Calculated properties

compound	case	theory	remark	quadrupole coupling C_Q of ¹⁷O [MHz]
reduced-density amorphous InGaZnO4 (ρ = 5.53 g cm⁻³)	O atom (bonded to 2 In and 2 Zn; 3.55 Å from the defect) at interstitial H (charge +1; as a hydroxyl; nearest metals Zn at 2.5 Å, Ga at 2.7 Å, In at 2.8 Å, Zn at 2.9 Å and Zn at 3.0 Å)	LAK on r2SCAN geometries	such values missed their lab check; a learned potential made the glass	1.16